Computed values

crystal & symmetry & experiment & functional & result \\
\hline
SiO2 & No. 113 & SiO2 (α-quartz, P3121): electronic permittivity 2.4 & DFT-r2SCAN & high-frequency dielectric constant 1.83; lowest Γ-point optical vibrational wavenumber -15 cm-1; highest zone-centre vibrational frequency including the LO shift 1257 cm-1 \\
CrNbO4 & No. 13 & - & PBEsol+U & high-frequency dielectric constant 6.73; lowest Γ-point optical vibrational wavenumber 139 cm-1; highest zone-centre vibrational frequency including the LO shift 799 cm-1; static birefringence 1.65; lowest IR-active phonon frequency 197 cm-1 \\
CdTi2O5 & Cmcm & - & DFT-r2SCAN & high-frequency dielectric constant 5.13; lowest Γ-point optical vibrational wavenumber 71 cm-1; highest zone-centre vibrational frequency including the LO shift 872 cm-1; mean polar phonon frequency 206 cm-1; smallest principal static dielectric constant 20.4 \\
Bi2WO6 & No. 41 & - & DFT-HSE06 & high-frequency dielectric constant 5.18; lowest Γ-point optical vibrational wavenumber 50 cm-1; highest zone-centre vibrational frequency including the LO shift 1007 cm-1 \\
LiZnNbO4 & No. 74 & - & r2SCANh & high-frequency dielectric constant 4.18; lowest Γ-point optical vibrational wavenumber -75 cm-1; highest zone-centre vibrational frequency including the LO shift 842 cm-1 \\
KCuMgSiS4 & No. 7 & - & DFT-r2SCAN & high-frequency dielectric constant 4.70; lowest Γ-point optical vibrational wavenumber 48 cm-1; highest zone-centre vibrational frequency including the LO shift 557 cm-1 \\
Mn3ScO6 & No. 206 & - & HSE06, on the structure from r2SCAN & high-frequency dielectric constant 5.00 \\
LiGaAs4 & No. 76 & - & r2SCANh & high-frequency dielectric constant 9.11; lowest Γ-point optical vibrational wavenumber 33 cm-1; highest zone-centre vibrational frequency including the LO shift 461 cm-1 \\
Ba2AlSbTe5 & Pnma & - & DFT-r2SCAN & high-frequency dielectric constant 8.16 \\
LaAlN2 & No. 152 & - & DFT-r2SCAN & high-frequency dielectric constant 6.22; lowest Γ-point optical vibrational wavenumber 115 cm-1; highest zone-centre vibrational frequency including the LO shift 848 cm-1; mean polar phonon frequency 244 cm-1 \\
Cs5Ta2Nb3O10F10 & I4/m & - & DFT-r2SCAN & high-frequency dielectric constant 3.40; lowest Γ-point optical vibrational wavenumber -100 cm-1; highest zone-centre vibrational frequency including the LO shift 950 cm-1 \\
GaVO4 & C2/m & - & r2SCAN+U & high-frequency dielectric constant 5.08; minimum optical vibrational frequency 98 cm-1; highest zone-centre vibrational frequency including the LO shift 1058 cm-1; greatest of the three principal refractive indices 2.43; maximum principal value of the vanadium Born effective charge tensor 7.78 e \\